Computed values

At the ωB97M-V//ωB97X-D3(BJ) level, the bimolecular gas-phase exchange GeCl4 + GeH4 → GeHCl3 + GeH3Cl shows an Eckart tunneling correction factor for the highest transition state at 100 °C of 1.1, an Eckart tunneling correction factor for the highest transition state at 200 °C of 1, an Eckart tunneling correction factor for the highest transition state at 300 °C of 1 and an Eckart tunneling correction factor for the highest transition state at 400 °C of 1.

According to ωB97M-V//ωB97X-D3(BJ), Ta(CH3O)5 + NH2 → Ta(CH3O)4(HCHO) + NH3 (abstraction, gas phase) has an Eckart tunneling correction factor for the highest transition state at 100 °C of 1, an Eckart tunneling correction factor for the highest transition state at 200 °C of 1, an Eckart tunneling correction factor for the highest transition state at 300 °C of 1 and an Eckart tunneling correction factor for the highest transition state at 400 °C of 1.

According to ωB97M-V//ωB97X-D3(BJ), the gas-phase ligand exchange SiH(N(CH3)2)3 + AlCl3 → SiCl(N(CH3)2)3 + AlHCl2 has an Eckart tunneling correction factor for the highest transition state at 100 °C of 1, an Eckart tunneling correction factor for the highest transition state at 200 °C of 1, an Eckart tunneling correction factor for the highest transition state at 300 °C of 1 and an Eckart tunneling correction factor for the highest transition state at 400 °C of 1.

According to ωB97M-V//ωB97X-D3(BJ), the bimolecular gas-phase exchange BBr3 + SiCl4 → BBr2Cl + SiBrCl3 has an Eckart tunneling correction factor for the highest transition state at 100 °C of 1, an Eckart tunneling correction factor for the highest transition state at 200 °C of 1, an Eckart tunneling correction factor for the highest transition state at 300 °C of 1 and an Eckart tunneling correction factor for the highest transition state at 400 °C of 1.

At the ωB97M-V//ωB97X-D3(BJ) level, the bimolecular gas-phase exchange BBr3 + Al(C2H5)3 → BBr2CH2CH3 + Al(C2H5)2Br shows an Eckart tunneling correction factor for the highest transition state at 100 °C of 1, an Eckart tunneling correction factor for the highest transition state at 200 °C of 1, an Eckart tunneling correction factor for the highest transition state at 300 °C of 1 and an Eckart tunneling correction factor for the highest transition state at 400 °C of 1.

At the ωB97M-V//ωB97X-D3(BJ) level, the gas-phase oxidative addition of H2S to the acetylacetonate complex Rh(C2H4)(acac), yielding RhH(C2H4)(acac)(SH) (acac: acetylacetonate) shows an Eckart tunneling correction factor for the highest transition state at 100 °C of 1, an Eckart tunneling correction factor for the highest transition state at 200 °C of 1, an Eckart tunneling correction factor for the highest transition state at 300 °C of 1 and an Eckart tunneling correction factor for the highest transition state at 400 °C of 1.

According to ωB97M-V//ωB97X-D3(BJ), the gas-phase protolysis Al(CH3)2Cl + (CH3)2NNH2 → Al(CH3N(CH3)NH)(CH3)Cl + CH4 has an Eckart tunneling correction factor for the highest transition state at 100 °C of 2.9, an Eckart tunneling correction factor for the highest transition state at 200 °C of 2, an Eckart tunneling correction factor for the highest transition state at 300 °C of 1.6 and an Eckart tunneling correction factor for the highest transition state at 400 °C of 1.4.

At the ωB97M-V//ωB97X-D3(BJ) level, the protonolysis reaction MoF5 + (CH3)2NNH2 → Mo(CH3N(CH3)NH)F4 + HF in the gas phase shows an Eckart tunneling correction factor for the highest transition state at 100 °C of 1, an Eckart tunneling correction factor for the highest transition state at 200 °C of 1, an Eckart tunneling correction factor for the highest transition state at 300 °C of 1 and an Eckart tunneling correction factor for the highest transition state at 400 °C of 1.

According to ωB97M-V//ωB97X-D3(BJ), MoO2Cl2 + GeH3 → MoO2Cl + GeH3Cl (abstraction, gas phase) has an Eckart tunneling correction factor for the highest transition state at 100 °C of 1, an Eckart tunneling correction factor for the highest transition state at 200 °C of 1, an Eckart tunneling correction factor for the highest transition state at 300 °C of 1 and an Eckart tunneling correction factor for the highest transition state at 400 °C of 1.

At the ωB97M-V//ωB97X-D3(BJ) level, the gas-phase ligand exchange Cp2WH2 + BCl3 → Cp2W(H)Cl + BHCl2 shows an Eckart tunneling correction factor for the highest transition state at 100 °C of 1.1, an Eckart tunneling correction factor for the highest transition state at 200 °C of 1, an Eckart tunneling correction factor for the highest transition state at 300 °C of 1 and an Eckart tunneling correction factor for the highest transition state at 400 °C of 1.

At the ωB97M-V//ωB97X-D3(BJ) level, the gas-phase reaction CoCp2 + SiCl(OSiH3)3 → CoCpCl + Si(OSiH3)3(cyclo[CHCHCHCHCH]) (second reactant: a molecular model of a chloride; surface modeled: silica) shows a tunneling correction κ (Eckart) for the highest-energy TS, quartet path, 100 °C of 1, a tunneling correction κ (Eckart) for the highest-energy TS, quartet path, 200 °C of 1, a tunneling correction κ (Eckart) for the highest-energy TS, quartet path, 300 °C of 1 and a tunneling correction κ (Eckart) for the highest-energy TS, quartet path, 400 °C of 1.

At the ωB97M-V//ωB97X-D3(BJ) level, the gas-phase oxidative addition of GeH4 to the acetylacetonate complex Rh(C2H4)2(acac), yielding RhH(C2H4)2(GeH3)(acac) (acac: acetylacetonate) shows an Eckart tunneling correction factor for the highest transition state at 100 °C of 1, an Eckart tunneling correction factor for the highest transition state at 200 °C of 1, an Eckart tunneling correction factor for the highest transition state at 300 °C of 1 and an Eckart tunneling correction factor for the highest transition state at 400 °C of 1.

According to ωB97M-V//ωB97X-D3(BJ), the gas-phase reaction Si(CH3)3(NHSi(CH3)3) + Si(NH2)(OSiH3)3 → Si(CH3)3(NH2) + Si(CH3)3(NHSi(OSiH3)3) (second reactant: a molecular model of an amino group on oxide; surface modeled: silicon oxynitride) has an Eckart tunneling correction factor for the highest transition state at 100 °C of 1, an Eckart tunneling correction factor for the highest transition state at 200 °C of 1, an Eckart tunneling correction factor for the highest transition state at 300 °C of 1 and an Eckart tunneling correction factor for the highest transition state at 400 °C of 1.

At the ωB97M-V//ωB97X-D3(BJ) level, the gas-phase protolysis Ni(CH2CHCH2)Cp + CH3SH → Ni(CH2CHCH2)(CH3S) + CpH shows an Eckart tunneling correction factor for the highest transition state at 100 °C of 1, an Eckart tunneling correction factor for the highest transition state at 200 °C of 1, an Eckart tunneling correction factor for the highest transition state at 300 °C of 1 and an Eckart tunneling correction factor for the highest transition state at 400 °C of 1.

According to ωB97M-V//ωB97X-D3(BJ), the gas-phase oxidative addition Rh(Me-amd)(CO)2 + PH3 → RhH(Me-amd)(PH2)(CO)2 (Me-amd: N,N'-dimethylacetamidinate) has an Eckart tunneling correction factor for the highest transition state at 100 °C of 1, an Eckart tunneling correction factor for the highest transition state at 200 °C of 1, an Eckart tunneling correction factor for the highest transition state at 300 °C of 1 and an Eckart tunneling correction factor for the highest transition state at 400 °C of 1.

According to ωB97M-V//ωB97X-D3(BJ), the bimolecular gas-phase exchange PtCl2(CO)2 + SiF4 → PtClF(CO)2 + SiClF3 has an Eckart tunneling correction factor for the highest transition state at 100 °C of 1, an Eckart tunneling correction factor for the highest transition state at 200 °C of 1, an Eckart tunneling correction factor for the highest transition state at 300 °C of 1 and an Eckart tunneling correction factor for the highest transition state at 400 °C of 1.